{"formula": "amorphous In-Ga-O with In:Ga = 2:1", "case": "O atom (bonded to 4 In at 2.11 to 2.26 Å), quenched sample no. 6, free of defects", "xc": "r2SCAN meta-GGA", "remark": "such values missed their lab check; a learned potential made the glass", "¹⁷O quadrupolar coupling constant C_Q [MHz]": 1.47, "ηQ": 0.77}